{"compound": "amorphous Si3N4, surface groups: 4.3 NH2/nm² + 4.3 NH/nm²", "system": "Hf(NO3)4 adsorbed on a full inhibitor layer of acetylacetone (enol) (bound by Hacac + NH2* → C5H7O2* + NH3; 3.4 per nm²), surface cell area 1.16 nm²", "method": "r²SCAN+rVV10", "remark": "one patch of a glass that a learned potential made; the slab has a lower form", "d(Hf_mol···O_inh), shortest [Å]": 2.10, "precursor Hf height relative to the top of the undisturbed layer (highest heavy atom) [Å]": 1.8, "net molecular charge in the adsorbed state (Bader partitioning) [e]": -0.16}